When the aqueous-phase oxidation of In(OH)₂(H₂O)-PH₂ (a model cluster for InP) with H₂O₂ at the In-P bond (multistep oxidation in 1 M etchant with 3 extra explicit solvent waters) is calculated with ωB97M-V/SMD//B3LYP-D4 (remark: this method missed its lab check; in ωB97M-V/SMD it lies below a neighboring minimum, so is no barrier from that side; includes the metal's uptake of water; the metal may hold too few waters), the G(TS2, 2 H transfers) − G(separated reactants) at 25 °C is -290.1 kJ/mol.
We ran ωB97M-V/C-PCM//B3LYP-D4 on the aqueous cleavage of the B-O bond of B(OH)F-OSi(OH)3 (a cluster model of borosilicate glass) by HF (3 further explicit waters, etchant at 1 mol/L, associative path) (remark: this method missed its lab check; in ωB97M-V/SMD it lies below a neighboring minimum, so is no barrier from that side) and found that its Gibbs free energy of the second transition state (H transfer) relative to the separated reactants at 25 °C is 10.3 kJ/mol.
We ran r2SCAN-D4/SMD//B3LYP-D4 on the aqueous cleavage of the Si-O bond of Si(OH)2-O in the ring Si(OH)2O(SiH2O)3 (a cluster model of SiO2) by water (associative mechanism, in pure water, 3 extra water molecules treated explicitly) (remark: this method missed its lab check; in ωB97M-V/SMD it lies below a neighboring minimum, so is no barrier from that side) and found that its G(TS2, 2 H transfers) − G(separated reactants) at 25 °C is 67.5 kJ/mol and its Gibbs energy ΔG at 25 °C of transition state 3 (silicon–oxygen bond cleavage accompanied by hydrogen transfer) referenced to infinitely separated reactants is 76.1 kJ/mol.
When Ge-Si bond oxidation in an aqueous medium with HO₂⁻ as the oxidant (SiGe represented by a Ge(SiH₃)(OH)₂-SiH₃ cluster) (stepwise oxidation, etchant concentration 1 mol/L, no extra explicit H2O) is calculated with LC-ωPBE-D3(BJ)/SMD//B3LYP-D4 (remark: this method missed its lab check; no saddle was found, so a constrained structure stands in for it; with so few waters the separated reactants lie too high, so the etchant seems too reactive), the ΔG of TS2 vs. separated reactants (Ge–Si cleavage, 25 °C) is -0.5 kJ/mol.
We ran ωB97M-V/SMD//B3LYP-D4 on the aqueous cleavage of the Si-N bond of Si(NH2)2F-NHSiH3 (a cluster model of silicon nitride) by H2O2 (keeping its O-O bond) (associative pathway, 3 additional explicit waters, etchant concentration 1 mol/L) (remark: this method missed its lab check; in ωB97M-V/SMD it lies below a neighboring minimum, so is no barrier from that side; a structure keeps a stray imaginary mode) and found that its Gibbs free energy of the second transition state (H transfer) relative to the separated reactants at 25 °C is 49.1 kJ/mol.
We ran ωB97M-V/C-PCM//B3LYP-D4 on HF₂⁻-mediated Si–N bond scission in aqueous solution at a SiH-NH vertex of the Si₄(NH)₆ cage (silicon nitride cluster model, H on the other vertices) (associative pathway, 3 additional explicit waters, etchant concentration 1 mol/L) (remark: this method missed its lab check; in ωB97M-V/SMD it lies below a neighboring minimum, so is no barrier from that side) and found that its ΔG of TS2 vs. separated reactants (Si–N cleavage, 25 °C) is -25.0 kJ/mol.
When the aqueous scission of the boron–oxygen bond in B(OH)₂-OB(OH)₂ (a molecular model for B₂O₃) by HF in the presence of H₃O⁺ (extra explicit H2O: 3, etchant: 1 mol/L, preassociated, mechanism: associative) is calculated with ωB97M-V/C-PCM//B3LYP-D4 (remark: this method missed its lab check; in ωB97M-V/SMD it lies below a neighboring minimum, so is no barrier from that side), the G(TS2, 2 H transfers) − G(separated reactants) at 25 °C is 25.5 kJ/mol.
When the aqueous cleavage of the Ga-As bond of Ga(OH)2(H2O)-AsH2 (a cluster model of GaAs) by water (3 further explicit waters, in pure water, hydrolysis) is calculated with ωB97M-V/C-PCM//B3LYP-D4 (remark: this method missed its lab check; no saddle was found, so a constrained structure stands in for it; includes the metal's uptake of water; the metal may hold too few waters), the ΔG of TS2 vs. separated reactants (Ga–As cleavage, 25 °C) is 92.0 kJ/mol.
We ran ωB97M-V/C-PCM//B3LYP-D4 on the aqueous cleavage of the Si-Ge bond of SiH3-GeH3 (a cluster model of SiGe) by HF2⁻ (3 further explicit waters, etchant at 1 mol/L, associative path) (remark: this method missed its lab check; no saddle was found, so a constrained structure stands in for it) and found that its ΔG of TS2 vs. separated reactants (Si–Ge cleavage, 25 °C) is 67.5 kJ/mol.
We ran ωB97M-V/SMD//B3LYP-D4 on the aqueous cleavage of the Al-O bond of [Al(OH)3-OSi(OH)3]⁻ (a cluster model of a silicate of Al) by HF with H3O⁺ (3 further explicit waters, etchant at 1 mol/L, its parts already together, a path on which the metal first binds the new group) (remark: this method missed its lab check; in ωB97M-V/SMD it lies below a neighboring minimum, so is no barrier from that side; includes the metal's uptake of water; the metal may hold too few waters; forms with a further bridge, which can be much lower, were left out) and found that its Gibbs free energy of the second transition state (H transfer) relative to the separated reactants at 25 °C is -52.0 kJ/mol.
We ran ωB97M-V/SMD//B3LYP-D4 on the aqueous Si(OH)₃-NHBH₂ + HF₂⁻ reaction (Si–N cleavage, SiBN cluster model) (associative pathway, 3 additional explicit waters, etchant concentration 1 mol/L) (remark: this method missed its lab check; in ωB97M-V/SMD it lies below a neighboring minimum, so is no barrier from that side) and found that its Gibbs free energy of the second transition state (H transfer) relative to the separated reactants at 25 °C is 61.7 kJ/mol.
When the Ga-P bond-breaking step in wet etching of GaP (modeled by the Ga(OH)₂(H₂O)-PH₂ cluster) by liquid water (hydrolysis in pure H₂O, 2 explicit waters in addition to the reactants) is calculated with LC-ωPBE-D3(BJ)/SMD//B3LYP-D4 (remark: this method missed its lab check; in ωB97M-V/SMD it lies below a neighboring minimum, so is no barrier from that side; includes the metal's uptake of water; the metal may hold too few waters), the ΔG of TS2 vs. separated reactants (Ga–P cleavage, 25 °C) is 12.0 kJ/mol.
We ran ωB97M-V/C-PCM//B3LYP-D4 on the aqueous cleavage of the B-O bond of B(OH)2-OSi(OH)3 (a cluster model of borosilicate glass) by H3PO4 (2 further explicit waters, etchant at 1 mol/L, associative path) (remark: this method missed its lab check; in ωB97M-V/SMD it lies below a neighboring minimum, so is no barrier from that side) and found that its Gibbs free energy of the second transition state (H transfer) relative to the separated reactants at 25 °C is 44.0 kJ/mol.
We ran ωB97M-V/SMD//B3LYP-D4 on the aqueous cleavage of the B-O bond of BF2-OSi(OH)3 (a cluster model of borosilicate glass) by HF (3 further explicit waters, etchant at 1 mol/L, associative path) (remark: this method missed its lab check; no saddle was found, so a constrained structure stands in for it) and found that its ΔG(TS2, B–O cleavage + H transfer) vs. separated reactants at 25 °C is 37.8 kJ/mol.
When the aqueous cleavage of the Si-Ge bond of Si(OSiH3)2(GeH3)-GeH3 (a cluster model of SiGe under its native oxide) by water (direct reaction in pure water with 3 more waters included explicitly, no intermediate adduct) is calculated with PBE0-D3(BJ)/SMD//B3LYP-D4 (remark: this method missed its lab check; in ωB97M-V/SMD it lies below a neighboring minimum, so is no barrier from that side), the Gibbs free energy of the second transition state (H transfer) relative to the separated reactants at 25 °C is 43.7 kJ/mol.
We ran LC-ωPBE-D3(BJ)/SMD//B3LYP-D4 on the SiH₂(OH)-Si(GeH₃)₃/OH⁻ etch reaction (SiGe cluster model, Si-Si bond breaking, aqueous) (associative pathway, 3 additional explicit waters, etchant concentration 1 mol/L) (remark: this method missed its lab check; in ωB97M-V/SMD it lies below a neighboring minimum, so is no barrier from that side) and found that its ΔG(TS2, Si–Si cleavage) vs. separated reactants at 25 °C is 32.2 kJ/mol.